Calculated properties

Within RPBE, an O dangling bond (backed by two Al) near the interface of amorphous Al2O3 on monolayer MoS2 (2.1 Å into the amorphous Al2O3 from interface 2, total charge 0, reaction: O-H → bare O + H on a nearby anion) (remark: one path at one site in one model; not checked against measurements) is found to have an ETS − EIS of 1.39 eV, a reverse energy barrier of 0.54 eV and an EFS − EIS of 0.85 eV.
the reaction Cr(CO)4(PF3)(g) + e⁻ → Cr(CO)3(PF3)⁺(g) + CO(g) + 2e⁻ was studied in PBE0-D3(BJ)//ωB97X-D3(BJ) (remark: not checked against measurements; a ground state's spin is unsure), where its thermochemical threshold at 0 K equals 8.67 eV.
gaseous GaCl2(Me-amd) (name: dichloro(N,N'-dimethylacetamidinato)gallium) was studied in G0W0@ωB97X-D3(BJ)//ωB97X-D3(BJ) (remark: not checked against measurements), where its binding energy of occupied level 20, counted from the highest, with levels of like energy grouped equals 23.8 eV, its binding energy of occupied level 21, counted from the highest, with levels of like energy grouped equals 24.4 eV, its binding energy of occupied level 22, counted from the highest, with levels of like energy grouped equals 24.4 eV, its binding energy of occupied level 23, counted from the highest, with levels of like energy grouped equals 26.4 eV, its binding energy of occupied level 24, counted from the highest, with levels of like energy grouped equals 26.5 eV and its binding energy of occupied level 25, counted from the highest, with levels of like energy grouped equals 27.6 eV.
Within RPBE//rev-vdW-DF2, the elementary step H2O* → OH* + H* over Mo(110) in the presence of 1.7 adsorbed PhEt molecules per nm² (1.75 nm² cell, PhEt: ethylbenzene) (remark: the search may have missed a lower arrangement of the layer; the clean surface's cell may differ in width) is found to have an ETS(covered) − ETS(clean), both relative to the gas phase of 0.39 eV.
Within r2SCAN+rVV10//rev-vdW-DF2, the decomposition of SiH3Cl* into SiH2Cl* and H* over Si-terminated C54 TiSi2(111) with CH3CH(CH3)O preadsorbed at 4.4 × 10¹⁴ cm⁻² (1.36 nm² of surface per periodic cell) (remark: not checked against measurements; the surface itself rearranges; the layer rearranges into a lower form than its reference; an adsorbed state may be short-lived; the layer rearranges into a higher form than its reference, and a lower one may exist; the layer has a lower arrangement that the search missed; the search may have missed a lower arrangement of the layer) is found to have a ΔEr (each adsorbed species calculated separately) of 0.23 eV.
Within r²SCAN, an H atom (of a hydroxyl; nearest O at 0.973 and 2.39 Å; its O has Ga at 1.90 Å (which has 5 O), Ga at 2.10 Å (6 O)) at interstitial H (charge +1; as a hydroxyl; nearest metals Ga at 2.3 Å, Ga at 2.6 Å, Ga at 2.7 Å, Ga at 2.7 Å and Ga at 2.9 Å) in amorphous Ga2O3 (remark: such values missed their lab check, which had only other elements; a learned potential made the glass) is found to have a ²H C_Q of 0.275 MHz and a ηQ of 0.07.
A Zn atom (bonded to 5 O; 3.70 Å from the defect) at interstitial H (charge -1; as a hydroxyl; nearest metals Ga at 2.5 Å, Ga at 2.6 Å, In at 2.8 Å, Ga at 2.8 Å and Ga at 3.6 Å) in amorphous In-Ga-Zn oxide (In:Ga:Zn = 1:4:1) was studied in r²SCAN (remark: not checked against measurements; a learned potential made the glass; metals trap two of the electrons, and in HSE06 such forms are almost never as stable as charge +1; without the cell's charged background, about 0.2 eV higher per unit of positive charge; with the core hole its sign may differ), where its ΔEB(Zn 1s, initial state) with respect to the pristine-film Zn average equals -0.23 eV and its initial-state Zn 1s core-level shift (CLS) from the same atom's binding energy in the pristine structure equals -0.18 eV.
heavily B-doped ZnO (P6₃mc) at a doping level of 5.9×10²⁰ cm⁻³ (1.39% of Zn replaced) (periodic dopants in the neutral charge state, lattice vectors of the r2SCAN-relaxed undoped host, spin-orbit effects omitted) was studied in LAK on r2SCAN geometries (remark: not checked against measurements), where its theoretical undoped host band gap equals 1.463 eV.
Within RPBE//rev-vdW-DF2, the reaction CH3OH* → CH2OH* + H* on Ir(111) precovered with 1.9 acac per nm² (1.61 nm² cell, acac: acetylacetonate) (remark: the reactant is unbound in this method, so this means little) is found to have an Ea from the adsorbed reactant of 0.58 eV.
A Zn atom (bonded to 4 O; 3.93 Å from the defect) at an O vacancy (charge 0; the missing O was bonded to 1 Ga and 2 Zn; nearest metals Ga at 1.4 Å, Zn at 1.5 Å, Zn at 1.8 Å, Ga at 3.3 Å and Ga at 3.4 Å) in amorphous Ga-Zn oxide (Ga:Zn = 1:1) was studied in r²SCAN (remark: not checked against measurements; a learned potential made the glass; with the core hole its sign may differ), where its ΔEB(Zn 1s, initial state) with respect to the pristine-film Zn average equals 0.10 eV and its initial-state Zn 1s core-level shift (CLS) from the same atom's binding energy in the pristine structure equals -0.01 eV.
Within PBEsol with a finer k-mesh on r2SCAN+rVV10 geometries, a shorted capacitor of wurtzite Al0.67Sc0.33N (0001) between Ti-ended TiN(111) electrodes (8 cation planes thick, ordered alloy with zigzag chains of the rarer cation, rock-salt TiN strained to fit the film, abrupt single-domain model, with Pt in place of the metal of the electrode's first plane at its top interface, at the top electrode) (remark: the same calculation in r2SCAN+rVV10 missed its lab check; the electrode is strained by up to 5.6%; an electrode reconstructed; includes any change in the interface's bonding) is found to have a change in the interfacial barrier EC − EF on ferroelectric switching (P away from minus toward the electrode) of -0.54 eV.
A surface O atom (bonded to 3 Hf, and to Si of the adsorbate; 1.0 Å below the adsorbate-free surface's top heavy atom) beside reacted SiBr4 (split into Br3Si (on Hf and O) and Br (on Hf)) on hydroxylated monoclinic HfO2(-111), with 2.3 terminal OH and 2.3 bridging OH per nm² (coverage 0.76 per nm²) was studied in r2SCAN ΔSCF on r2SCAN+rVV10 geometries (remark: its lab check passed, but had no case like this; other products may be lower), where its O 1s core-level binding energy (CLBE, from the surface's pre-adsorption vacuum level, aligned to one measured peak) equals 536.13 eV, its O 1s CLS relative to the substrate component equals 0.92 eV, its O 1s XPS shift due to initial-state effects, measured from the substrate's own peak equals 0.66 eV and its final-state component of the O 1s CLS (referenced to the substrate line) equals 0.26 eV.
Within r2SCAN+rVV10, the reaction OH* + H2S → SH* + H2O (surface group's replacement) on rutile SnO2(110), hydroxylated with 4.7 terminal OH/nm² and 4.7 bridging OH/nm² (cell cross-section 1.29 nm² parallel to the surface) (remark: not checked against measurements; sensitive to the slab's thickness) is found to have a binding energy before reaction (negative if bound) of -0.37 eV, a reaction energy ΔE, separated reactants → separated products of -0.13 eV, a reaction energy from separated reactants to adsorbed products, before desorption of -0.47 eV and a desorption energy of the gaseous product of 0.34 eV.
S trapped at a vacancy of W in WN (Pm-3m) (S next to 3 W and 3 N, host N displaced off the lattice sites) was studied in PBEsol on rescaled r2SCAN geometries (remark: not checked against measurements; the lowest interstitial has a host atom off its site, which may take a high barrier to reach; in the undisturbed crystal it would dissolve less, bind to vacancies more strongly and perhaps move faster), where its interstitial S–vacancy binding energy without zero-point correction (positive = attractive) equals 3.68 eV and its S–vacancy binding energy (relative to interstitial S, positive for attraction, with r2SCAN ZPE correction) equals 3.68 eV.
Within HSE06 on r2SCAN geometries, a Ga atom (bonded to 4 O; 2.97 Å from the defect) at an O vacancy (charge +2; the missing O was bonded to 1 Ga and 3 Zn; nearest metals Zn at 2.3 Å, Zn at 2.4 Å, Zn at 2.6 Å, Ga at 3.0 Å and Zn at 3.4 Å) in amorphous indium gallium zinc oxide with an atomic ratio of In:Ga:Zn = 2:1:3 (remark: such values missed their lab check; a learned potential made the glass) is found to have a ⁷¹Ga quadrupolar coupling constant C_Q of 15.7 MHz.
initially bare hexagonal La2O3(0001), after replacing 7.5 O per nm² by 2 Cl each (1.20 nm² cell) was studied in r2SCAN+rVV10 (remark: a rebuilt layer, which a real surface needn't reach), where its vacuum-referenced VBM of the slab's upper half equals -7.56 eV and its lowest empty level of the top half of the slab, measured from vacuum equals -3.80 eV.